Calculated properties

When NH<sub>4</sub>BAsO<sub>4</sub>F in Cc, No. 9 is calculated with r²SCAN+rVV10, the DOS effective mass m*<sub>DOS</sub> (holes) is 19 mₑ, the 300 K effective density of valence-band states N<sub>V</sub> is 2e+21 cm^-3 and the energy spacing of the two uppermost valence bands is 0.00 eV.

We ran r²SCAN+U+rVV10 on Co5CrO12 in P-1 and found that its DOS effective mass m*<sub>DOS</sub> (holes) is 7.3 mₑ, its 300 K effective density of valence-band states N<sub>V</sub> is 5e+20 cm^-3 and its energy separation to the next valence band of the same spin is 0.11 eV.

We ran r²SCAN+rVV10 on Pd(AsF<sub>6</sub>)Br in P1, No. 1 and found that its DOS effective mass m*<sub>DOS</sub> (holes) is 11 mₑ, its 300 K effective density of valence-band states N<sub>V</sub> is 8.6e+20 cm^-3 and its energy spacing of the two uppermost valence bands is 0.28 eV.

When AgUBr<sub>5</sub> in C2/c, No. 15 is calculated with r²SCAN+rVV10, the DOS effective mass m*<sub>DOS</sub> (holes) is 4.0 mₑ, the 300 K effective density of valence-band states N<sub>V</sub> is 2e+20 cm^-3, the energy separation to the next valence band of the same spin is 0.01 eV and the separation of the valence-band edges of the two spin channels is 0.73 eV.

When LiScCl<sub>4</sub> in P2/m, No. 10 is calculated with r²SCAN+rVV10, the DOS effective mass m*<sub>DOS</sub> (holes) is 4.2 mₑ, the 300 K effective density of valence-band states N<sub>V</sub> is 2.2e+20 cm^-3 and the energy spacing of the two uppermost valence bands is 0.00 eV.

We ran r²SCAN+rVV10 on PuHCl<sub>4</sub> in P-1, No. 2 and found that its DOS effective mass m*<sub>DOS</sub> (holes) is 13 mₑ, its 300 K effective density of valence-band states N<sub>V</sub> is 1.2e+21 cm^-3, its energy separation to the next valence band of the same spin is 0.00 eV and its separation of the valence-band edges of the two spin channels is 2.11 eV.

We ran r²SCAN+rVV10 on Cu3(TeO3)2Cl2 in C2/m and found that its DOS effective mass m*<sub>DOS</sub> (holes) is 3.3 mₑ, its 300 K effective density of valence-band states N<sub>V</sub> is 1.5e+20 cm^-3 and its energy separation to the next valence band of the same spin is 0.01 eV.

We ran r²SCAN+rVV10 on C8H8O4Zn in P-1 and found that its DOS effective mass m*<sub>DOS</sub> (holes) is 8.4 mₑ, its 300 K effective density of valence-band states N<sub>V</sub> is 6.1e+20 cm^-3 and its energy spacing of the two uppermost valence bands is 0.12 eV.

We ran r²SCAN+rVV10 on MnP<sub>2</sub>S<sub>6</sub> in C2, No. 5 and found that its DOS effective mass m*<sub>DOS</sub> (holes) is 3.9 mₑ, its 300 K effective density of valence-band states N<sub>V</sub> is 1.9e+20 cm^-3 and its energy separation to the next valence band of the same spin is 0.01 eV.

When N2TeSe2 in C2/m is calculated with r²SCAN+rVV10, the DOS effective mass m*<sub>DOS</sub> (holes) is 5.7 mₑ, the 300 K effective density of valence-band states N<sub>V</sub> is 3.4e+20 cm^-3 and the energy spacing of the two uppermost valence bands is 0.88 eV.

When tvalchrelidzeite (Hg<sub>3</sub>SbAsS<sub>3</sub>) is calculated with r²SCAN+rVV10, the DOS effective mass m*<sub>DOS</sub> (holes) is 1.3 mₑ, the 300 K effective density of valence-band states N<sub>V</sub> is 3.6e+19 cm^-3 and the energy spacing of the two uppermost valence bands is 0.00 eV.

When MnW<sub>2</sub>Se<sub>2</sub>S<sub>4</sub> in Pc, No. 7 is calculated with r²SCAN+rVV10, the DOS effective mass m*<sub>DOS</sub> (holes) is 2.3 mₑ, the 300 K effective density of valence-band states N<sub>V</sub> is 9e+19 cm^-3 and the energy separation to the next valence band of the same spin is 0.00 eV.

We ran r²SCAN+rVV10 on NdI2Br in C2/m and found that its DOS effective mass m*<sub>DOS</sub> (holes) is 1.5 mₑ, its 300 K effective density of valence-band states N<sub>V</sub> is 4.5e+19 cm^-3 and its energy spacing of the two uppermost valence bands is 0.27 eV.

When AgSbSCl<sub>2</sub> in Cmcm, No. 63 is calculated with r²SCAN+rVV10, the DOS effective mass m*<sub>DOS</sub> (holes) is 1.6 mₑ, the 300 K effective density of valence-band states N<sub>V</sub> is 4.8e+19 cm^-3 and the energy spacing of the two uppermost valence bands is 0.33 eV.

When MnBrCl2 in C2/m is calculated with r²SCAN+U+rVV10, the DOS effective mass m*<sub>DOS</sub> (holes) is 10 mₑ, the 300 K effective density of valence-band states N<sub>V</sub> is 8.2e+20 cm^-3 and the energy separation to the next valence band of the same spin is 0.16 eV.

When UO2I in Cmcm is calculated with r²SCAN+rVV10, the DOS effective mass m*<sub>DOS</sub> (holes) is 4.7 mₑ, the 300 K effective density of valence-band states N<sub>V</sub> is 2.5e+20 cm^-3 and the energy separation to the next valence band of the same spin is 0.00 eV.

We ran r²SCAN+rVV10 on CaSeO3 in P21/c and found that its DOS effective mass m*<sub>DOS</sub> (holes) is 2.1 mₑ, its 300 K effective density of valence-band states N<sub>V</sub> is 7.5e+19 cm^-3 and its energy spacing of the two uppermost valence bands is 0.28 eV.

We ran r²SCAN+rVV10 on BaPbI<sub>4</sub> in C2/m, No. 12 and found that its DOS effective mass m*<sub>DOS</sub> (holes) is 2.9 mₑ, its 300 K effective density of valence-band states N<sub>V</sub> is 1.2e+20 cm^-3 and its energy spacing of the two uppermost valence bands is 0.26 eV.

When CdIn<sub>2</sub>I<sub>2</sub>Br<sub>2</sub> in C2/m, No. 12 is calculated with r²SCAN+rVV10, the DOS effective mass m*<sub>DOS</sub> (holes) is 1.7 mₑ, the 300 K effective density of valence-band states N<sub>V</sub> is 5.3e+19 cm^-3 and the energy spacing of the two uppermost valence bands is 0.15 eV.

When Cu<sub>2</sub>Br<sub>13</sub> in P-1, No. 2 is calculated with r²SCAN+rVV10, the DOS effective mass m*<sub>DOS</sub> (holes) is 5.1 mₑ, the 300 K effective density of valence-band states N<sub>V</sub> is 2.9e+20 cm^-3 and the energy separation to the next valence band of the same spin is 0.21 eV.

We ran r²SCAN+rVV10 on IrF4 in P21/c and found that its DOS effective mass m*<sub>DOS</sub> (holes) is 20 mₑ, its 300 K effective density of valence-band states N<sub>V</sub> is 2.3e+21 cm^-3 and its energy separation to the next valence band of the same spin is 0.00 eV.

When Pb3(BO3)2 in C2/m is calculated with r²SCAN+rVV10, the DOS effective mass m*<sub>DOS</sub> (holes) is 3.1 mₑ, the 300 K effective density of valence-band states N<sub>V</sub> is 1.4e+20 cm^-3 and the energy spacing of the two uppermost valence bands is 0.56 eV.

When SI<sub>2</sub>O<sub>6</sub> in C2/c, No. 15 is calculated with r²SCAN+rVV10, the DOS effective mass m*<sub>DOS</sub> (holes) is 3.8 mₑ, the 300 K effective density of valence-band states N<sub>V</sub> is 1.8e+20 cm^-3 and the energy spacing of the two uppermost valence bands is 0.15 eV.

When livingstonite (HgSb<sub>4</sub>S<sub>8</sub>) is calculated with r²SCAN+rVV10, the DOS effective mass m*<sub>DOS</sub> (holes) is 1.5 mₑ, the 300 K effective density of valence-band states N<sub>V</sub> is 4.6e+19 cm^-3 and the energy spacing of the two uppermost valence bands is 0.00 eV.

We ran r²SCAN+rVV10 on C4H14MgN2O10P2 in P21 and found that its DOS effective mass m*<sub>DOS</sub> (holes) is 12 mₑ, its 300 K effective density of valence-band states N<sub>V</sub> is 1e+21 cm^-3 and its energy spacing of the two uppermost valence bands is 0.00 eV.

We ran r²SCAN+rVV10 on MgPtCl<sub>6</sub> in C2/m, No. 12 and found that its DOS effective mass m*<sub>DOS</sub> (holes) is 4.5 mₑ, its 300 K effective density of valence-band states N<sub>V</sub> is 2.4e+20 cm^-3 and its energy spacing of the two uppermost valence bands is 0.52 eV.

When CrSbS<sub>4</sub> in C2/m, No. 12 is calculated with r²SCAN+rVV10, the DOS effective mass m*<sub>DOS</sub> (holes) is 2.8 mₑ, the 300 K effective density of valence-band states N<sub>V</sub> is 1.2e+20 cm^-3 and the energy separation to the next valence band of the same spin is 0.10 eV.

When C<sub>4</sub>H<sub>18</sub>Cl<sub>6</sub>Hg<sub>3</sub>N<sub>2</sub>O<sub>2</sub>S<sub>2</sub> in P-1, No. 2 is calculated with r²SCAN+rVV10, the DOS effective mass m*<sub>DOS</sub> (holes) is 6.4 mₑ, the 300 K effective density of valence-band states N<sub>V</sub> is 4.1e+20 cm^-3 and the energy spacing of the two uppermost valence bands is 0.01 eV.

When Ra(PF6)2 in P1 is calculated with r²SCAN+rVV10, the DOS effective mass m*<sub>DOS</sub> (holes) is 21 mₑ, the 300 K effective density of valence-band states N<sub>V</sub> is 2.4e+21 cm^-3 and the energy spacing of the two uppermost valence bands is 0.01 eV.

When NaClO<sub>4</sub>·2H<sub>2</sub>O in P-1, No. 2 is calculated with r²SCAN+rVV10, the DOS effective mass m*<sub>DOS</sub> (holes) is 16 mₑ, the 300 K effective density of valence-band states N<sub>V</sub> is 1.6e+21 cm^-3 and the energy spacing of the two uppermost valence bands is 0.00 eV.

We ran r²SCAN+rVV10 on C3H5LiO2 in P21/c and found that its DOS effective mass m*<sub>DOS</sub> (holes) is 17 mₑ, its 300 K effective density of valence-band states N<sub>V</sub> is 1.8e+21 cm^-3 and its energy spacing of the two uppermost valence bands is 0.00 eV.

We ran r²SCAN+rVV10 on AlSeI in Pca2<sub>1</sub>, No. 29 and found that its DOS effective mass m*<sub>DOS</sub> (holes) is 5.1 mₑ, its 300 K effective density of valence-band states N<sub>V</sub> is 2.9e+20 cm^-3 and its energy spacing of the two uppermost valence bands is 0.00 eV.